{"formula": "Ti6MoAl5", "sg": "Cmmm", "xc": "DFT (r2SCAN)", "net magnetic moment [μB/atom]": 0.13}
{"formula": "Zr4CoZn3", "sg": "P4/mmm", "xc": "DFT (r2SCAN)", "net magnetic moment [μB/atom]": 0.00}
{"formula": "Na5Eu4Si4O16F", "sg": "I-4", "xc": "DFT (r2SCAN)", "net magnetic moment [μB/atom]": 0.80}
{"formula": "Sc3AgAl", "sg": "Cmcm", "xc": "DFT (r2SCAN)", "net magnetic moment [μB/atom]": 0.31}
{"formula": "Mn2Ir", "sg": "Pnma", "xc": "DFT (r2SCAN)", "net magnetic moment [μB/atom]": 0.00}
{"formula": "TiTaVO6", "sg": "P42nm", "xc": "r2SCAN+U", "net magnetic moment [μB/atom]": 0.00}
{"formula": "Ba6AmCl2F12", "sg": "P-6", "xc": "DFT (r2SCAN)", "net magnetic moment [μB/atom]": 0.33}
{"formula": "Sc6NiSn2", "sg": "P-62m", "xc": "DFT (r2SCAN)", "net magnetic moment [μB/atom]": 0.43}
{"formula": "MgHfCo2", "sg": "Fm-3m", "xc": "DFT (r2SCAN)", "net magnetic moment [μB/atom]": 0.00}
{"formula": "LaCrPoO6", "sg": "P-31c", "xc": "DFT (r2SCAN)", "net magnetic moment [μB/atom]": 0.00}
{"formula": "K4HgPu3O12", "sg": "Im-3m", "xc": "DFT (r2SCAN)", "net magnetic moment [μB/atom]": 0.30}
{"formula": "NbFeRh2", "sg": "P4/mmm", "xc": "DFT (r2SCAN)", "net magnetic moment [μB/atom]": 0.67}